Task: estimate the r2SCAN+rVV10 result for a regular Si-Si bond site in the near-interface region of SiO₂ on (001)-oriented Si₀.₅Ge₀.₅ pseudomorphically strained to Si (1.6 Å into the Si0.5Ge0.5 from interface 1, total charge 0, reaction: Si-Si + NH3 → Si-NH2 + H-Si) (remark: one path at one site in one model; an end point may not be fully relaxed; the start differs between HSE06 and r2SCAN; not checked against measurements).
Answer: EIS relative to neutral site + NH₃(g) 0.08 eV

Q: What does RPBE give for an O vacancy near the interface of SiO2 on Si(001) (model 3) (5.7 Å into the amorphous SiO2 from interface 1, total charge 0, reaction: Si-Si + NH3 → Si-NH2 + H-Si) (remark: one path at one site in one model; an end point may not be fully relaxed; may include a change elsewhere in the stack; the path dips below its start; not checked against measurements)?
A: The EIS relative to neutral site + NH₃(g) is 0.20 eV.